Simulation summary

Crystal, Symmetry, Theory, Result
Mn5Co24, I-43m, r2SCAN meta-GGA, V/N 11 A^3/atom
GdRhIn5, P4/mmm, r2SCAN meta-GGA, net magnetic moment μ 0.0 Bohr magnetons per atom